Computed values

InGaSe3, sheet by HSE03 => theoretical electronic band gap 0.99 eV
Si7C (P-43m, No. 215) by GFN1-xTB (tight binding) => Voigt-Reuss-Hill Poisson ratio ν_VRH 0.288, empirical-model Hv 7.889 GPa, longitudinal wave speed c_L in a polycrystal 8.750 km/s, polycrystalline shear wave velocity 4.775 km/s, Debye temperature (elastic) 595.2 K